DFT results

Formula & Symmetry & Theory & Remark & Formation energy [eV/atom] \\
\hline
rhombohedral CsLi6BiO6 & R-3m & MACE-MPA-0 (machine-learned potential) & - & -1.77 \\
tetragonal LiBiZr2O6 & P4/mmm & MACE-MPA-0 (machine-learned potential) & - & -2.52 \\
tetragonal CSiO4 & I-4 & DFT-PBEsol & doubtful: it includes the strain energy of another functional's geometry & -1.87 \\
Ge7C5 & R3 & MS2 & doubtful: it includes the strain energy of another functional's geometry & 0.56 \\